Task: estimate the r²SCAN result for the (101) face of IrPRh in Pnma, orthorhombic.
Answer: workfunction 5.12 eV